Calculated properties

Formula & Space group & Case & Functional & Result \\
\hline
C16H18N2O9 & No. 1 & - & r²SCAN+rVV10 & elastic constant C24 -3.8 GPa; elastic constant C25 2.7 GPa; elastic constant C26 -9.1 GPa; elastic constant C34 -2.0 GPa; elastic constant C35 -0.4 GPa; elastic constant C36 -1.7 GPa \\
V8O15 & P-1 & - & r²SCAN+U & magnetization 0.50 T; spin polarization ratio at the Fermi level 100 % \\
MoRhIr4 & Cmmm & 193Ir Mössbauer spectrum & r²SCAN & mean isomer shift δ with respect to metallic iridium 0.41 mm/s \\
RbMgPuCl6 & No. 163 & - & HSE & computed energy gap 3.62 eV \\
HfPt3Zn2 & No. 164 & - & r²SCAN & partial DOS of Hf 5d states at EF per eV and Hf atom 0.61; partial DOS of Pt 5d states at EF per eV and Pt atom 0.27; partial DOS of Zn 3d states at EF per eV and Zn atom 0.007 \\
ScTi3Rh12 & No. 123 & - & r²SCAN & partial DOS of Sc 3d states at EF per eV and Sc atom 0.62; partial DOS of Ti 3d states at EF per eV and Ti atom 0.92; partial DOS of Rh 4d states at EF per eV and Rh atom 0.74 \\
Cu3P2S8 & No. 164 & - & r²SCAN+rVV10 & average Bader charge of Cu 0.76 e; average Bader charge of P 1.69 e; average Bader charge of S -0.71 e \\
CoGaAlO4 & No. 91 & - & r²SCAN+U & Curie–Weiss temperature -52 K \\